DFT results

[TASK on r2SCAN geometries] InN (space group P6_3mc) doped with 8.9×10²⁰ cm⁻³ of Se replacing 2.78% of the N atoms, periodic charge-neutral doping, pristine r2SCAN lattice constants, SOC not included (remark: the same calculation in HSE06 missed its lab check): ΔEBM (pristine host, rigid-band model, equal electron density) = 1.693 eV, optical effective mass m*_opt from rigidly filling the undoped host's conduction band with as many electrons = 0.390 m_0, bare plasma frequency ωp of the pristine host under rigid-band n-type doping to the same carrier density = 1.77 eV
[LAK on r2SCAN geometries] Cd-doped GaAlAs₂ (P-4m2, 3.12% of Ga sites substituted, 3.4×10²⁰ cm⁻³), atomically ordered alloy, neutral dopants on a regular lattice, r2SCAN cell of the dopant-free crystal, SOC off (remark: the same calculation in HSE06 missed its lab check): blue shift of the absorption edge = 0.088 eV, hole optical effective mass = 0.546 m_0, unscreened free-carrier plasma energy = 0.929 eV
[DFT-r2SCAN] Pmc2₁ MgZnO₂ with an Sb-for-Mg substitution level of 3.12% (6.6×10²⁰ cm⁻³), atomically ordered alloy, neutral dopants on a regular lattice, r2SCAN cell of the dopant-free crystal, SOC off (remark: the same calculation in HSE06 missed its lab check): ΔEBM (pristine host, rigid-band model, equal electron density) = 0.760 eV, optical effective mass m*_opt from rigidly filling the undoped host's conduction band with as many electrons = 0.439 m_0, bare plasma frequency ωp of the pristine host under rigid-band n-type doping to the same carrier density = 1.44 eV
[TASK on r2SCAN+rVV10 geometries] I-doped 2H-MoTe₂ (P63/mmc) with 2.08% of Te sites substituted (5.4×10²⁰ cm⁻³), non-SOC calculation, bulk layered phase, ordered array of charge-neutral dopants, undoped lattice constants from r2SCAN+rVV10 (remark: the same calculation in HSE06 missed its lab check; the sampled k-points may miss some valleys): optical bandgap increase of the undoped host with as many excess electrons in a homogeneous neutralizing background = 0.068 eV, optical effective mass of the undoped host with the same number of electrons added in a jellium background = 0.715 m_0, unscreened ħω_p (undoped host, same electron count, jellium background) = 1.02 eV
[DFT-r2SCAN] hexagonal InN (P63mc) with S substituting for 6.25% of the N atoms (2.0×10²¹ cm⁻³), periodic charge-neutral doping, pristine r2SCAN lattice constants, SOC not included (remark: the same calculation in HSE06 missed its lab check): ΔEBM (pristine host, rigid-band model, equal electron density) = 2.332 eV, optical effective mass m*_opt from rigidly filling the undoped host's conduction band with as many electrons = 0.576 m_0, bare plasma frequency ωp of the pristine host under rigid-band n-type doping to the same carrier density = 2.19 eV
[DFT-r2SCAN] Al-doped ZnSe (F-43m, 6.9×10²⁰ cm⁻³, 3.12% of Zn sites substituted), periodic charge-neutral doping, pristine r2SCAN lattice constants, SOC not included (remark: the same calculation in HSE06 missed its lab check; the sampled k-points may miss some valleys): optical bandgap increase of the undoped host with as many excess electrons in a homogeneous neutralizing background = 1.274 eV, optical effective mass of the undoped host with the same number of electrons added in a jellium background = 0.390 m_0, unscreened ħω_p (undoped host, same electron count, jellium background) = 1.56 eV
[DFT-r2SCAN] crystalline germanium (Fd-3m) doped to 1.4×10²¹ cm⁻³ with substitutional vanadium (3.12 atomic percent), regularly spaced neutral dopants, constrained to the pristine r2SCAN cell, no SO coupling, CBM assigned to the L point (remark: the same calculation in HSE06 missed its lab check): Burstein–Moss shift ΔEBM (undoped host, rigid bands, same hole concentration) = 0.923 eV, hole optical mass from rigid-band filling of the pure host to the same carrier concentration = 0.316 m_0, ħω_p (unscreened, undoped host in the RBA, equal hole density) = 2.44 eV
[DFT-r2SCAN] Cd-doped GaAlAs₂ (P-4m2, 3.12% of Al sites substituted, 3.4×10²⁰ cm⁻³), atomically ordered alloy, neutral dopants on a regular lattice, r2SCAN cell of the dopant-free crystal, SOC off (remark: the same calculation in HSE06 missed its lab check): blue shift of the absorption edge = 0.075 eV, hole optical effective mass = 0.524 m_0, unscreened free-carrier plasma energy = 0.949 eV